Simulation summary

| Compound | Symmetry | Theory | Remark | Alloy formation enthalpy from the Immm parent compounds SrSn4Se5 and SrSn4S5 [meV atom⁻¹] |
|---|---|---|---|---|
| SrSn4Se2S3 | Imm2 | PBEsol | doubtful: the cell and its end members may not have kept one structure | 5.472 |
| SrSn4Se3S2 | #71 | LDA | doubtful: it includes the strain energy of another functional's geometry | -0.515 |